First-principles data

- Ru: HSE density of states within about 0.2 eV of the Fermi level 0.646 states/eV per atom, mean Fermi velocity 7.944 10⁵ m/s
- cubic CoRhSnZn (F4̄3m, #216): HSE density of states within about 0.2 eV of the Fermi level 0.316 states/eV per atom, spin polarisation near the Fermi level -7.40 %, largest spin moment on one atom 1.715 μB
- tetragonal AlMgPt₂(100) surface (I4/mmm, #139), 8.2 Å thick film: HSE density of states within about 0.2 eV of the Fermi level 0.292 states/eV per atom
- hexagonal LaRuZn(101̄0) surface (P6̄2m, #189), 18.0 Å thick film: GGA-PBEsol density of states within about 0.2 eV of the Fermi level 0.522 states/eV per atom
- tetragonal PtSc₂Sn(110) surface (P4/mmm, #123), 4.6 Å thick film: r²SCAN density of states within about 0.2 eV of the Fermi level 0.760 states/eV per atom
- tetragonal InMgPt₂(100) surface (I4/mmm, #139), 10.4 Å thick film: DFT-LDA density of states within about 0.2 eV of the Fermi level 0.411 states/eV per atom
- hexagonal MoNi₅(101̄0) surface (P6̄2m, #189), 15.1 Å thick film: r2SCAN+rVV10 density of states within about 0.2 eV of the Fermi level 1.127 states/eV per atom
- tetragonal FeGa₃Sc₄ (P4/mmm, #123): r2SCAN+rVV10 density of states within about 0.2 eV of the Fermi level 0.316 states/eV per atom
- rhombohedral BaGa₄Ir₂Pd(112̄0) surface (R3̄m, #166), 6.4 Å thick film: r²SCAN (remark: doubtful) density of states within about 0.2 eV of the Fermi level 0.575 states/eV per atom
- rhombohedral O₂SnV(112̄0) surface (R3̄m, #166), 9.1 Å thick film: HSE density of states within about 0.2 eV of the Fermi level 0.176 states/eV per atom, spin polarisation near the Fermi level 26.16 %, largest spin moment on one atom 1.945 μB
- monoclinic Ag₅Au₇(010) surface (C2/m, #12), 8.6 Å thick film: DFT-LDA (remark: doubtful) density of states within about 0.2 eV of the Fermi level 0.327 states/eV per atom
- Ga₂Nb₃Ti, thin (010)-oriented layer, thickness ≈ 13 Å, indices referred to the ordered cell, Zn substituted for the outermost Ga: DFT-LDA density of states within about 0.2 eV of the Fermi level 0.809 states/eV per atom
- monoclinic PtSe₆V₂ (C2/m, #12): HSE06+D3(BJ) density of states within about 0.2 eV of the Fermi level 0.331 states/eV per atom, spin polarisation near the Fermi level 48.84 %, largest spin moment on one atom 1.571 μB
- tetragonal Fe₂NiPd(100) surface (I4/mmm, #139), 7.2 Å thick film: HSE (remark: doubtful: the cells may be in different spin or electronic states, so their differences needn't come from the stated change) density of states within about 0.2 eV of the Fermi level 0.335 states/eV per atom, spin polarisation near the Fermi level -38.74 %
- tetragonal Ge₂NpPd₂ (I4/mmm, #139): r²SCAN density of states within about 0.2 eV of the Fermi level 0.679 states/eV per atom, spin polarisation near the Fermi level 7.70 %, largest spin moment on one atom 3.830 μB
- NbFe3Ga2 (P-3m1), (10-10) surface, 10.7 Å film: GGA-PBEsol density of states within about 0.2 eV of the Fermi level 0.751 states/eV per atom, spin polarisation near the Fermi level -40.39 %, largest spin moment on one atom 2.218 μB
- Ag6Al, (101) film, about 9 Å thick ({771} on the underlying cubic axes), with Zn for the outermost Ag: GGA-PBEsol density of states within about 0.2 eV of the Fermi level 0.322 states/eV per atom
- rhombohedral MoV₄(0001) surface (R3̄m, #166), 8.7 Å thick film: r²SCAN density of states within about 0.2 eV of the Fermi level 1.330 states/eV per atom
- tetragonal Au₂Nb(001) surface (I4/mmm, #139), 12.1 Å thick film: HSE (remark: doubtful) density of states within about 0.2 eV of the Fermi level 0.596 states/eV per atom
- monoclinic IrMo₃Pt₂(100) surface (P2/m, #10), 14.6 Å thick film: r2SCAN+D3(BJ) density of states within about 0.2 eV of the Fermi level 0.664 states/eV per atom
- Nb8Pt, (110) film, about 14 Å thick, with Mo for the outermost Nb: r²SCAN density of states within about 0.2 eV of the Fermi level 0.955 states/eV per atom
- Bi2AsTe (R-3m), (10-10) surface, 5.2 Å film: v2-sregTM (remark: doubtful) density of states within about 0.2 eV of the Fermi level 0.262 states/eV per atom
- tetragonal La₂Pd₂Sn (P4/mbm, #127): HSE density of states within about 0.2 eV of the Fermi level 0.510 states/eV per atom
- hexagonal Cu₃Ir(101̄0) surface (P6₃/mmc, #194), 4.5 Å thick film: r²SCAN density of states within about 0.2 eV of the Fermi level 0.810 states/eV per atom